Calculated properties

Calculations on a neutral Pd-on-Ga antisite (PdGa) in Ga$_2$PdRu in Fm$\bar{3}$m (32-atom host supercell, chemical potentials taken from the elemental phases) with r2SCAN yield an E$_f$ of 0.44 eV.
Calculations on LiBC$_2$O$_4$F$_2$ in Cmcm with HSE06 yield a calculated max. energy gap near E$_F$ of 5.704 eV and a calculated ε(lowest unoccupied) − ε(highest occupied) of 5.704 eV.
Calculations on Cd on the Ti site (CdTi) in Ti$_4$O$_5$ in I4/m (with 6.25% cadmium) with HSE06 (remark: doubtful: the cell isn't fully relaxed) yield a N(E) within ~0.4 eV of E$_F$ of 0.175 states/eV per atom.
With PET-OMat-S (machine-learned potential), we obtain for Ni$_2$PdCo$_3$ (11$\bar{2}$0) in P$\bar{6}$m2 (thickness t = 3.8 Å) a γ$_{surf}$ of 2.12 J m⁻².
Calculations on ReW$_3$Se$_7$Te in Pm with LDA (remark: doubtful: it includes the strain energy of another functional's geometry) yield a formation energy from the elements of -0.36 eV/atom.
Calculations on SnGe$_3$Se$_3$Te (11$\bar{2}$0) in R3m (thickness t = 10.1 Å) with r2SCAN yield a γ$_{surf}$ of 0.28 J m⁻².
Calculations on a sheet of NbCoTe2 in P3m1 (3 layers) with rVV10 yield a cleaving energy of 0.55 J m⁻².
With PBEsol, we obtain for Zn$_2$Co$_5$Mn (100) in I4/mmm (thickness t = 6.0 Å) a calculated energy band gap of 0.00 eV.
With OFR2, we obtain for a neutral Ni-on-Ga antisite (NiGa) in GaNiRuMg in F$\bar{4}$3m (32-atom host supercell, chemical potentials taken from the elemental phases) (remark: doubtful: it includes the strain energy of another functional's geometry) an E$_f$ of 1.83 eV.
With rev-vdW-DF2, we obtain for Br substituting for N in Ge2N2O in Cmc21 (1 in 16) a calculated max. energy gap near E$_F$ of 1.222 eV and a calculated ε(lowest unoccupied) − ε(highest occupied) of 1.222 eV.
Calculations on GaCuAuSc (110) in F$\bar{4}$3m (thickness t = 4.5 Å) with HSE06 (remark: doubtful: it includes the strain energy of another functional's geometry) yield a γ$_{surf}$ of 1.23 J m⁻².
With HSE06, we obtain for Ni$_4$Ti (110) in I4/m (thickness t = 11.9 Å) a calculated energy band gap of 0.00 eV.
Calculations on Re on the Mo site (ReMo) in Cr$_4$MoNb in F$\bar{4}$3m (substitution level 1/4) with GAM yield a substitution energy E$_{sub}$ of -0.04 eV.
With PBEsol, we obtain for Te on the Sc site (TeSc) in perovskite ScYO$_3$ (substitution level 1/8) (remark: doubtful: the cell may not be fully relaxed) a maximum site-projected spin moment of 0.190 μ_B.
With r2SCAN, we obtain for a neutral Hf vacancy (VHf) in Zr$_3$HfN in Pm$\bar{3}$m (40-atom host supercell, chemical potentials taken from the elemental phases) (remark: doubtful) an E$_f$ of 2.03 eV.
With mBEEF, we obtain for SrAgVTe3 in P21/m a N(E) within ~0.4 eV of E$_F$ of 0.503 states/eV per atom, a spin polarization around the Fermi energy of 72.89 % and a maximum site-projected spin moment of 2.378 μ_B.
With HSE12, we obtain for InSc$_2$N (001) in Cmcm (thickness t = 9.0 Å) a N(E) within ~0.2 eV of E$_F$ of 0.304 states/eV per atom.
Calculations on BaAg2VSe3S in P1 with r2SCAN yield a net spin moment of 0.13 Bohr magnetons per atom.
With PET-OMAD-S (machine-learned potential), we obtain for SrMg2Ag4 in I4/mmm a stiffness matrix element C44 of 20.47 GPa, a Poisson's ratio (Voigt–Reuss–Hill average) of 0.306, a polycrystalline longitudinal sound velocity of 3.674 km/s, an isotropic aggregate V$_S$ of 1.944 km/s and a Θ$_D$ (elastic) of 236.0 K.
With WC, we obtain for a neutral Rh vacancy (VRh) (next to 4 Mg, 6 Rh and 4 Ti) in Rh$_3$Ti$_2$Mg in P4/mmm (24-atom simulation cell) a N(E) within ~0.4 eV of E$_F$ of 0.808 states/eV per atom.
Calculations on Zn$_2$Pd$_{12}$NbTa in I4/mmm with r2SCAN yield a N(E) within ~0.4 eV of E$_F$ of 0.431 states/eV per atom and a mixing enthalpy with respect to P4/mmm TaPd$_6$Zn and P4/mmm NbPd$_6$Zn of 0.050 meV atom⁻¹.
Calculations on N on the O site (NO) in CaO in P6$_3$/mmc (substitution level 1/16) with r²SCAN50 yield a calculated ε(lowest unoccupied) − ε(highest occupied) of 6.238 eV, a total magnetic moment per cell of 1 μ_B and a maximum site-projected spin moment of 0.582 μ_B.
Calculations on Au on the Mg site (AuMg) in Zn$_2$BeMgO$_4$ in I$\bar{4}$2m (substitution level 1/4) with PBEsol yield a calculated max. energy gap near E$_F$ of 0.924 eV and a calculated ε(lowest unoccupied) − ε(highest occupied) of 0.000 eV.
With r2SCAN, we obtain for AlHf$_3$CN in P$\bar{3}$m1 a lattice constant a of 3.235 Å and a lattice parameter c of 19.53 Å.